First-principles data

RPBE//rev-vdW-DF2 gives C2(ads) on O-precovered Ru(10-15) with an O areal density of 8.9 × 10^14 cm⁻² (1.35 nm² surface supercell) (remark: the same calculation in rev-vdW-DF2 missed its lab check on clean surfaces; the layer rearranges into a higher form than its reference, and a lower one may exist; the search may have missed a lower arrangement of the layer) a ΔEf [CH4(g)/H2(g) reference] of 3.76 eV and a shift in adsorption energy vs. the clean surface (positive if weaker) of 1.12 eV.

DFT-HSE06 gives V_Ga near the SiO2/Al0.25Ga0.75N interface on the polar faces of Al0.25Ga0.75N (3.9 Å into the Al0.25Ga0.75N from interface 2, the N face, (000-1), of Al0.25Ga0.75N against SiO2, at a site bonded to 4 N, Fermi level at the VBM of Al0.25Ga0.75N, against α-Ga) (remark: one site in one model; the defect moves or rebonds away from this site; includes a wider rearrangement of the stack; not converged with the cell's size; a hybrid's energy for a metal is a doubtful reference; not checked against measurements) an E_form(q = +4) of 3.65 eV.

rev-vdW-DF2 predicts that atomic N on Cp-precovered Rh(111) (1.9 Cp/nm²) (1.57 nm² surface supercell) (remark: this method missed its lab check on clean surfaces) has a ΔEf [NH3(g)/H2(g) reference] of 0.37 eV.

optB88-vdW//rev-vdW-DF2 gives H atom on Si-terminated PtSi(011) with axes b < a < c and a CH3 precoverage of 3.8 nm⁻² (1.58 nm² surface supercell) (remark: the same calculation in rev-vdW-DF2 missed its lab check on clean surfaces) an E_f [reference species: H2(g)] of -0.62 eV and a shift in adsorption energy vs. the clean surface (positive if weaker) of 0.01 eV.

HISS predicts that Si interstitial defect near the interface between SiO2 and the underlying Si3N4 (2.3 Å into the amorphous Si3N4 from interface 1, bonded to 2 N at charge +2, bonded to 1 N + 3 Si at charge -2, Fermi level at the VBM of amorphous Si3N4, against Si) (remark: one site in one model; its rebonding leaves an atom further out short of a bond; not converged with the cell's size; not checked against measurements) has an E_form(q = +2) of -1.61 eV.

DFT-r2SCAN predicts that interstitial O near the interface of orthorhombic Hf0.5Zr0.5O2(100) on amorphous SiO2 (0.4 Å into the orthorhombic Hf0.5Zr0.5O2 from interface 1, bonded to 1 Hf + 2 O at charge +2, bonded to 1 Hf + 1 Si + 1 Zr at charge -2, Fermi level at the VBM of orthorhombic Hf0.5Zr0.5O2, against O2 molecules) (remark: one site in one model; its depth differs with its charge; not checked against measurements) has an E_form(q = +1) of 0.52 eV.

DFT-HSE06 gives interstitial H near the Si3N4/GaN interfaces on both polar faces (interface 1: Ga-polar GaN (0001) vs. amorphous Si3N4, site 5.0 Å inside the Si3N4, bonded to 1 N when charged +1, to 1 Si when charged -1, Fermi level at the GaN valence-band top, with respect to H2 molecules) (remark: one site in one model; not checked against measurements) an E_form(q = 0) of 2.05 eV and an E_form(q = -1) of 3.46 eV.

RPBE//rev-vdW-DF2 predicts that Si-terminated Mo3Si(110) with 14.8 Si per nm² preadsorbed plus adsorbed atomic H (1.35 nm² surface supercell) (remark: the same calculation in rev-vdW-DF2 missed its lab check on clean surfaces; the surface itself rearranges; the layer has a lower arrangement that the search missed) has an E_f [reference species: H2(g)] of -0.17 eV and a shift in adsorption energy vs. the clean surface (positive if weaker) of -0.23 eV.

DFT-r2SCAN predicts that interstitial H near the interface of Si3N4 on the polar faces of Al0.25Ga0.75N (5.7 Å into the amorphous Si3N4 from interface 2, the N face, (000-1), of Al0.25Ga0.75N against Si3N4, bonded to 1 N at charge +1, bonded to 1 Si at charge -1, Fermi level at the VBM of Al0.25Ga0.75N, against H2 molecules) (remark: one site in one model; the defect moves or rebonds away from this site; its depth differs with its charge; not checked against measurements) has an E_form(q = -1) of 2.43 eV.

RPBE//rev-vdW-DF2 predicts that adsorbed atomic H on Si-terminated NiSi2(111) precovered with CH3 at 5.2 × 10¹⁴ cm⁻² (1.15 nm² surface supercell) (remark: the same calculation in rev-vdW-DF2 missed its lab check on clean surfaces) has an E_f [reference species: H2(g)] of -0.16 eV and a shift in adsorption energy vs. the clean surface (positive if weaker) of 0.06 eV.

rev-vdW-DF2 gives SiH2I adsorbed on Ni-terminated δ-Ni2Si(100) (axes b < a < c) precovered with 22.9 Ni per nm² (1.05 nm² surface supercell) (remark: this method missed its lab check on clean surfaces; an adsorbed state may be short-lived) a formation energy referenced to gas-phase SiH4, HI and H2 of -3.29 eV.

HISS predicts that H interstitial in amorphous In-Ga-Sn-O (In:Ga:Sn = 4:1:1) (averaged over sites, EF = CBM, ½H2 reference) (remark: a learned potential made the glass; not checked against measurements; some of its traps are shallow in r2SCAN, and may ionise in a larger cell) has an E_form, charge state -1 of 0.58 eV.

RPBE//rev-vdW-DF2 predicts that CN on Al/Co-terminated CoAl(110) with 4.4 preadsorbed N atoms/nm² (0.91 nm² surface supercell) (remark: the same calculation in rev-vdW-DF2 missed its lab check on clean surfaces) has a formation energy referenced to gas-phase CH4, NH3 and H2 of 2.71 eV and a shift in adsorption energy vs. the clean surface (positive if weaker) of 0.49 eV.

DFT-HSE06 predicts that Si on Hf's site near the interface of amorphous HfO2 on amorphous InGaZn4O7 (1.0 Å into the amorphous HfO2 from interface 1, at a site bonded to 7 O, Fermi level at the VBM of amorphous InGaZn4O7, against Si and hcp Hf) (remark: one site in one model; includes a wider rearrangement of the stack; a hybrid's energy for a metal is a doubtful reference; not checked against measurements) has an E_form(q = 0) of 2.19 eV.

RPBE//rev-vdW-DF2 gives Mo/N-terminated β-Mo2N(001) with adsorbed Mo(NH3)P(PF3) (remark: the same calculation in rev-vdW-DF2 missed its lab check; some starts fell apart, so it may be short-lived) an E_form (ref. Mo(s), HF(g), PH3(g), NH3(g), H2(g)) of -2.92 eV.

DFT-r2SCAN gives interstitial O in the SiO2/Si(111) interface region (0.7 Å within the Si at interface 2, 2 Si bonding partners in the 0 state and 2 Si in the -2 state, EF = VBM(Si), O2 molecule as reference) (remark: one site in one model; its rebonding leaves an atom further out short of a bond; its depth differs with its charge; not checked against measurements) an E_form(q = -1) of -0.51 eV and an E_form(q = -2) of 0.58 eV.

RPBE//rev-vdW-DF2 predicts that Al(Me-amd)(C2H5) surface species on Al/Ru-terminated RuAl(110) (Me-amd: N,N'-dimethylacetamidinate) (remark: the same calculation in rev-vdW-DF2 missed its lab check) has a formation energy ΔEf with respect to solid aluminum and gaseous CH4, NH3 and H2 of 5.40 eV.

DFT-HSE06 gives oxygen interstitial near the heterointerface of an amorphous ZrO2 film on amorphous Al2O3 (2.7 Å into amorphous ZrO2 from interface 1, bonded to 1 Al + 1 O at charge +2 and to 3 Al at charge -2, EF at the VBM of amorphous ZrO2, vs O2 molecules) (remark: one site in one model; the defect moves or rebonds away from this site; not checked against measurements) an E_form(q = 0) of 0.92 eV.

DFT-r2SCAN predicts that interstitial O close to the interfaces between SiO2 and both polar basal faces of 4H-SiC (model 3) (1.0 Å into the amorphous SiO2 from interface 1, the Si face, (0001), of 4H-SiC against SiO2, bonded to 2 Si at charge 0, bonded to 2 Si at charge -2, Fermi level at the VBM of 4H-SiC, against O2 molecules) (remark: one site in one model; its rebonding leaves an atom further out short of a bond; the defect moves or rebonds away from this site; not checked against measurements) has an E_form(q = -1) of 0.01 eV.

DFT-HSE06 gives N_O near the a-SiO2/a-InGaZnO4 interface (0.3 Å into the amorphous SiO2 from interface 1, at a site bonded to 1 In + 1 Si + 1 Zn, Fermi level at the VBM of amorphous InGaZnO4, against N2 molecules and O2 molecules) (remark: one site in one model; includes a wider rearrangement of the stack; not converged with the cell's size; not checked against measurements) an E_form(q = +3) of -0.55 eV, an E_form(q = +2) of 1.46 eV and an E_form(q = -1) of 6.98 eV.

HISS gives Cu_In near the a-HfO2/a-In3GaZn2O8 interface (0.6 Å into the amorphous In3GaZn2O8 from interface 2, at a site bonded to 6 O, Fermi level at the VBM of amorphous In3GaZn2O8, against fcc Cu and tetragonal In) (remark: one site in one model; not converged with the cell's size; a hybrid's energy for a metal is a doubtful reference; not checked against measurements) an E_form(q = 0) of 4.28 eV.

HISS gives V_O near the a-HfO2/a-In2O3 interface (d = 0.6 Å from interface 1 into a-In2O3, first shell 1 Hf / 2 In, EF = EV (a-In2O3), μ ref. O2 molecule) (remark: one site in one model; a lower state of another sort isn't counted; a lower structure may be missing; not checked against measurements) an E_form(q = +2) of -2.56 eV.

optB88-vdW//rev-vdW-DF2 gives the SiCl2I adsorbate on the Co/Si-terminated CoSi2(110) facet (remark: the same calculation in rev-vdW-DF2 missed its lab check; some starts fell apart, so it may be short-lived) a formation energy relative to HCl(g), SiH4(g), HI(g) and H2(g) of -3.92 eV.

RPBE//rev-vdW-DF2 predicts that SiH2Cl on iPr-amd-precovered Ni/Si-terminated NiSi(111) (1.3 iPr-amd/nm²) (1.54 nm² cell, iPr-amd: N,N'-diisopropylacetamidinate) (remark: the same calculation in rev-vdW-DF2 missed its lab check on clean surfaces) has a formation energy referenced to gas-phase SiH4, HCl and H2 of -0.74 eV.